Simulation summary

DFT-PBE predicts that tetragonal LiSbSe2 (#141) (-1.5% biaxial strain in the (100) plane) has a ΔE vs. the undeformed cell of 3.748 meV per atom and an average in-plane stress (tensile positive) of -1.751 GPa.
DFT-r2SCAN predicts that orthorhombic magnesium cobaltite (MgCo2O4) (#59) (-1.2% biaxial strain in the (100) plane) has a ΔE vs. the undeformed cell of 3.349 meV per atom and an average in-plane stress (tensile positive) of -4.795 GPa.
DFT-r2SCAN gives orthorhombic aluminum orthoniobate (AlNbO4) (#60) (-2.4% biaxial strain in the (001) plane) a ΔE vs. the undeformed cell of 16.23 meV per atom and an average in-plane stress (tensile positive) of -11.08 GPa.
GFN1-xTB (tight binding) gives trigonal indium gallium nitride (InGa2N3) (#156) (-1.2% uniaxial strain along [1-100]) a ΔE vs. the undeformed cell of 0.730 meV per atom and an applied uniaxial stress (σ > 0 for tension) of -1.379 GPa.
PET-OMAD-S (machine-learned potential) predicts that monoclinic yttrium scandium nitride (Y2Sc3N5) (#12) (-3% uniaxial strain along [100]) has a ΔE vs. the undeformed cell of 11.41 meV per atom and an applied uniaxial stress (σ > 0 for tension) of -9.681 GPa.
Tersoff (force field) predicts that 33R-carborundum (+1.6% uniaxial strain along [0001], other dimensions held) has a ΔE vs. the undeformed cell of 4.449 meV per atom and an applied uniaxial stress (σ > 0 for tension) of 8.724 GPa.
GFN1-xTB (tight binding) gives cubic cobalt nickel silicide (Co3NiSi8) (#221) (-1.5% biaxial strain in the (110) plane) a ΔE vs. the undeformed cell of 3.984 meV per atom and an average in-plane stress (tensile positive) of -3.312 GPa.
DFT-r2SCAN predicts that monoclinic RbKH4N2 (#6) (-0.75% uniaxial strain along [100]) has a ΔE vs. the undeformed cell of 0.119 meV per atom and an applied uniaxial stress (σ > 0 for tension) of -0.194 GPa.
DFT-PBE gives hexagonal intermetallic TaZn2 (#194) (+1% biaxial strain in the (0001) plane) a ΔE vs. the undeformed cell of 2.446 meV per atom and an average in-plane stress (tensile positive) of 2.820 GPa.
SevenNet-0 (machine-learned potential) predicts that HfZr3N4 (C2/m) (+2.4% uniaxial strain along [010], other dimensions held) has a ΔE vs. the undeformed cell of 8.142 meV per atom and an applied uniaxial stress (σ > 0 for tension) of 8.761 GPa.
rigid-ion Morse (force field) predicts that tetragonal ordered Zr0.25Ti0.75O2 (#115) (+1.5% uniaxial strain along [110]) has a ΔE vs. the undeformed cell of 1.822 meV per atom and an applied uniaxial stress (σ > 0 for tension) of 3.196 GPa.
Stillinger-Weber (force field) gives trigonal CdZnSSe (#156) (-3.6% uniaxial strain along [0001], other dimensions held) a ΔE vs. the undeformed cell of 12.27 meV per atom and an applied uniaxial stress (σ > 0 for tension) of -4.714 GPa.
GFN1-xTB (tight binding) gives trigonal InGaPAs (#156) (+1.2% biaxial strain in the (0001) plane) a ΔE vs. the undeformed cell of 2.652 meV per atom and an average in-plane stress (tensile positive) of 1.420 GPa.
MACE-MPA-0 (machine-learned potential) gives Hf2TiNb2N5 (Immm) (+2.25% biaxial strain in the (010) plane, other dimensions held) a ΔE vs. the undeformed cell of 18.64 meV per atom and an average in-plane stress (tensile positive) of 11.51 GPa.
PET-OMat-S (machine-learned potential) predicts that Fe3Co2Ni (Cmmm) (+1.5% uniaxial strain along [100]) has a ΔE vs. the undeformed cell of 0.958 meV per atom and an applied uniaxial stress (σ > 0 for tension) of 1.688 GPa.
DFT (LDA) predicts that trigonal ordered Ge0.75Si0.25 (#156) (-1.5% uniaxial strain along [0001], other dimensions held) has a ΔE vs. the undeformed cell of 2.927 meV per atom and an applied uniaxial stress (σ > 0 for tension) of -2.991 GPa.
PET-OMAD-S+D3(BJ) (machine-learned potential) gives orthorhombic PSN (Pb2ScNbO6) (#38) (+1.5% uniaxial strain along [100], other dimensions held) a ΔE vs. the undeformed cell of 2.178 meV per atom and an applied uniaxial stress (σ > 0 for tension) of 3.383 GPa.
DFT-PBE gives monoclinic Ga5AlN4P2 (#8) (+1% biaxial strain in the (001) plane) a ΔE vs. the undeformed cell of 1.975 meV per atom and an average in-plane stress (tensile positive) of 2.262 GPa.
PET-OMAD-S (machine-learned potential) gives monoclinic In4Al2P5Sb (#6) (-3% uniaxial strain along [001]) a ΔE vs. the undeformed cell of 6.988 meV per atom and an applied uniaxial stress (σ > 0 for tension) of -2.962 GPa.
SevenNet-l3i5 (machine-learned potential) gives anatase (titanium(IV) oxide) (-2% biaxial strain in the (100) plane) a ΔE vs. the undeformed cell of 8.320 meV per atom and an average in-plane stress (tensile positive) of -6.004 GPa.
SevenNet-l3i5 (machine-learned potential) predicts that Bi4PO4I (C2/m) (+2% biaxial strain in the (010) plane, other dimensions held) has a ΔE vs. the undeformed cell of 4.854 meV per atom and an average in-plane stress (tensile positive) of 1.767 GPa.
rigid-ion Morse (force field) predicts that orthorhombic manganese cobalt oxide (Mn2CoO3) (#71) (-2.4% biaxial strain in the (001) plane, other dimensions held) has a ΔE vs. the undeformed cell of 13.19 meV per atom and an average in-plane stress (tensile positive) of -8.916 GPa.
DFT-PBE predicts that trigonal Sn2Si6C7Ge (#156) (+1.6% biaxial strain in the (0001) plane) (remark: doubtful) has a ΔE vs. the undeformed cell of 6.538 meV per atom.
DFT (LDA) gives orthorhombic ordered Mg0.25Cd0.75S (#38) (-3% uniaxial strain along [001]) a ΔE vs. the undeformed cell of 1.699 meV per atom and an applied uniaxial stress (σ > 0 for tension) of -0.736 GPa.